Q: What does r2SCAN+rVV10 give for the reaction Y-O + HF → Y-F + H-O of one molecule with one Y-O bond in glassy Y2O3 (at one 2.19 Å bond picked as typical, with the attacked Y bonded to 6 O, and the leaving O to 4 Y at angles of 107°, 110° and 133° to the bond, before the molecule comes) (remark: a learned potential made the glass)?
A: The Bader charge on the attacked Y atom is 2.15 e and the net atomic charge of the leaving O from Bader analysis is -1.43 e.